GeTe3 (space group P-3m1) / r2SCAN+rVV10 / shear modulus G: 5 GPa / Young's modulus E: 16 GPa
Ca3Zn3Te2O12 (space group Ia-3d) / HSE / theoretical E_g (direct): 4.30 eV / volumetric mass density: 5.07 g/cm^3 / formation energy ΔE_cp relative to the most competing phases: -53 meV/atom
MnCo2Pt3 (space group Cmmm) / r²SCAN / ΔH_f: -0.33 eV atom⁻¹
Cr2VBO6 (space group P-1) / r²SCAN / compression modulus: 212 GPa
Cr2ZrTe4 (space group P31m) / r2SCAN+rVV10 / site magnetic moment (max.): 3.65 Bohr magnetons / magnetization: 0.00 T / absolute value of the spin polarization at E_F: 0.00 % / FM stabilisation energy against the most favourable competing order: -7 meV per magnetic atom
CoNi2Si6(0001) (space group P-3m1) / the study of adsorption in HSE06 (starting from r2SCAN's structures) / E_ads(H) from HSE06: 0.11 eV / E_ads(S) from HSE06: -0.57 eV / E_ads(H) − E_ads(S) (HSE06): 0.67 eV
Cu2Al2SeS3 (space group C2) / DD-r2SCANH with spin-orbit coupling / difference between the lowest direct and fundamental band gaps (E_dir − E_g) in DD-r2SCANH: 0.00 eV
FeNi2Pd3 (space group Cmmm), H in an interstitial position / r²SCAN (remark: in a cell of 12 atoms) / interstitial hydrogen binding energy: -0.15 eV / volume change on inserting one H atom: 2.7 Å^3